Computed values

Within MACE-MPA-0 (machine-learned potential), Rh₃Ni₂ [R-3m, no. 166] is found to have a volume of 13.1 Å^3/atom.